Ga$_4$Al$_2$P$_3$As$_3$ [Cm], +3% uniaxial strain along [010] / PBEsol / m$_e$*: 0.09 m_e